We ran PBE+D3(BJ) on CuBiO₂ [#99] and found that its density of states at the Fermi level is 0.190 states/eV per atom, its mean Fermi velocity ⟨v_F⟩ is 5.191 10⁵ m/s, its G_VRH is 21.63 GPa, its Young's modulus (Voigt–Reuss–Hill average) is 58.77 GPa, its c11 is 137.7 GPa and its c12 is 95.58 GPa. We ran optB88-vdW on CoPtPdZn [#25] and found that its density of states at the Fermi level is 0.962 states/eV per atom, its mean Fermi velocity ⟨v_F⟩ is 2.536 10⁵ m/s, its spin polarization near the Fermi level is -72.81 % and its maximum local spin moment is 1.884 μB. We ran PBEsol on La₂TiGaO₆ [#123] (pressurized to 5 GPa) (remark: doubtful) and found that its density of states at the Fermi level is 0.350 states/eV per atom and its spin polarization near the Fermi level is 52.43 %. When 1T-TiSSe [#156] is calculated with TPSS, the density of states at the Fermi level is 0.185 states/eV per atom and the mean Fermi velocity ⟨v_F⟩ is 2.866 10⁵ m/s. We ran LDA on TiSiSe₂ [#25] (in the TiSiS₂ lattice) and found that its density of states at the Fermi level is 0.482 states/eV per atom and its mean Fermi velocity ⟨v_F⟩ is 3.168 10⁵ m/s. We ran LDA on NbGe₂ (niobium digermanide) [#70] (in the NbSi₂ lattice) and found that its density of states at the Fermi level is 0.405 states/eV per atom. When Ni4GeSi3 [Pm] (at 16 GPa) is calculated with r2SCAN, the density of states at the Fermi level is 0.233 states/eV per atom. When Ti₃Ag [#221] is calculated with LDA, the density of states at the Fermi level is 2.067 states/eV per atom and the mean Fermi velocity ⟨v_F⟩ is 1.652 10⁵ m/s. We ran PBE on TiCoCu2 [P4mm] (+1.5% biaxial strain in the (001) plane) and found that its density of states at the Fermi level is 0.506 states/eV per atom, its mean Fermi velocity ⟨v_F⟩ is 3.286 10⁵ m/s and its E_strained − E_unstrained is 3.792 meV/atom. When InSb (indium(III) antimonide) [#129] (in the InBi lattice) is calculated with LDA (remark: doubtful), the density of states at the Fermi level is 0.341 states/eV per atom and the mean Fermi velocity ⟨v_F⟩ is 5.490 10⁵ m/s. We ran PBE on HfN (hafnium mononitride) [#194] (+0.5% (0001) biaxial strain) and found that its density of states at the Fermi level is 0.279 states/eV per atom, its E_strained − E_unstrained is 1.019 meV/atom and its mean in-plane stress σ_∥ (positive = tensile) is 3.040 GPa. When CoNi2Si6 [Immm] (+1.5% biaxial strain in the (001) plane) is calculated with RPBE, the density of states at the Fermi level is 0.155 states/eV per atom. When Zr2Nb3C2N3 [Cm] (+1.5% uniaxial strain along [100]) is calculated with PBEsol, the density of states at the Fermi level is 0.349 states/eV per atom, the E_strained − E_unstrained is 3.035 meV/atom and the uniaxial tensile stress (negative in compression) is 5.422 GPa. We ran r2SCAN on CuCoPtNi [#47] and found that its density of states at the Fermi level is 0.596 states/eV per atom, its mean Fermi velocity ⟨v_F⟩ is 4.849 10⁵ m/s, its spin polarization near the Fermi level is -55.30 % and its maximum local spin moment is 2.125 μB. When Au₄PbSnP₄ [#38] (pressurized to 1 GPa) is calculated with vdW-DF-cx, the density of states at the Fermi level is 0.345 states/eV per atom. When Ti₂TaNbSi₂Ge₂ [#25] (+2% (010) biaxial strain) is calculated with r2SCAN+rVV10, the density of states at the Fermi level is 0.428 states/eV per atom. When MoGeSi [#107] is calculated with PBEsol, the density of states at the Fermi level is 0.114 states/eV per atom. When ZnSiPAs [#160] is calculated with vdW-DF-cx, the density of states at the Fermi level is 0.266 states/eV per atom and the mean Fermi velocity ⟨v_F⟩ is 4.372 10⁵ m/s. When a sheet of GaSc3SeTe5 is calculated with LDA (remark: doubtful), the density of states at the Fermi level is 0.294 states/eV per atom. When InGaAsSb [R3m] (+2% biaxial strain in the (10-10) plane) is calculated with PBEsol, the density of states at the Fermi level is 0.111 states/eV per atom, the E_strained − E_unstrained is 6.192 meV/atom and the mean in-plane stress σ_∥ (positive = tensile) is 1.708 GPa. We ran PBE+SOC on α-Sn [Fd-3m] and found that its density of states at the Fermi level is 0.079 states/eV per atom. When Ti₂NiSn [#40] (in the Mn₂NiSn lattice) is calculated with PBE, the density of states at the Fermi level is 0.812 states/eV per atom. When Ta₂TiC₃ [#164] is calculated with PBE (remark: doubtful), the density of states at the Fermi level is 0.335 states/eV per atom. We ran LDA on RuNiGa₂ [#123] and found that its density of states at the Fermi level is 0.351 states/eV per atom, its mean Fermi velocity ⟨v_F⟩ is 5.492 10⁵ m/s, its G_VRH is 87.23 GPa, its Young's modulus (Voigt–Reuss–Hill average) is 230.8 GPa, its c11 is 301.1 GPa and its c12 is 179.8 GPa.